## Mg2Si3O8(110) surface (C2/m, monoclinic), 4.7 Å thin film
DFT (r2SCAN) results
EA: 3.21 eV

## Mn2Fe4CoNi2Pd3 (Pmm2, orthorhombic)
PET-OMat-S (machine-learned potential) results
cell volume per atom: 13.0 Å³/atom

## Sc5CoNi4(110) surface (P4/mmm, tetragonal), 6.6 Å thin film
DFT-PBEsol results
electronic density of states near the Fermi level (within about 0.2 eV): 0.763 states/eV per atom
maximum atom-resolved spin moment: 0.000 μ_B

## MgNi9Ge2 (P4/mmm, tetragonal), neutral Ni vacancy (V_Ni) (site 1 of 4), 48-atom supercell
DFT-PBEsol results
remark: doubtful: two programs disagree under PBEsol
total spin moment m_s of the cell: 4.451 μ_B

## InGa5Sb6 (R3, rhombohedral), neutral Sb interstitial (Sb_i), 24-atom cell, chemical potentials of the pure elements
DFT (r2SCAN) results
energy of formation: 3.33 eV

## RuCoGa2 (Fm-3m, cubic)
DFT (r2SCAN) results
cell length a: 5.859 Å

## TiAg, (101) film, about 14 Å thick, with Cu for the outermost Ag
DFT (r2SCAN) results
electronic density of states near the Fermi level (within about 0.2 eV): 0.654 states/eV per atom

## CdZn7S7Se (P3m1, trigonal), neutral S vacancy (V_S) (site 4 of 7), 48-atom supercell
hybrid DFT (HSE06) results
average outward movement of the atoms coordinating the defect site: -0.257 Å
max. displacement of host atoms: 0.524 Å

## B4CO4 (I-4), (110) surface, 12.1 Å film
HISS results
EA: 2.00 eV

## Au3In3Sb (R-3, rhombohedral), Sn incorporated on the In sublattice (Sn_In), substituted fraction x = 1/12
DFT (r2SCAN) results
electronic density of states near the Fermi level (within about 0.4 eV): 0.355 states/eV per atom

## TiPtTe4 (P-3m1, trigonal)
HSE06+D3(BJ) results
electronic density of states near the Fermi level (within about 0.4 eV): 0.313 states/eV per atom

## Au6CuIn3 (R-3), Pd substituting for Au (next to 5 Au, 1 Cu and 5 In), 1 in 24
hybrid DFT (HSE06) results
electronic density of states near the Fermi level (within about 0.4 eV): 0.271 states/eV per atom

## CsKPdH2(110) surface (I4mm, tetragonal), 12.0 Å thin film
WC results
remark: doubtful: it includes the strain energy of another functional's geometry
γ_surf: 0.17 J/m2

## Bi2Pd (Pa-3, cubic), neutral Pd-on-Bi antisite (Pd_Bi), 24-atom supercell
DFT-PBEsol results
electronic density of states near the Fermi level (within about 0.4 eV): 0.506 states/eV per atom

## NbN (I41md), (110) surface, 5.1 Å film
DFT (r2SCAN) results
mean distance to the closest neighbouring atom: 2.115 Å
slab thickness d between the centres of the outermost atoms: 4.017 Å
shortest interatomic distance: 2.091 Å

## 3R-MoS2 (R3m, rhombohedral), Rh incorporated on the Mo sublattice (Rh_Mo), substituted fraction x = 1/16
MS1 results
remark: doubtful: it includes the strain energy of another functional's geometry
ΔE_sub: 4.02 eV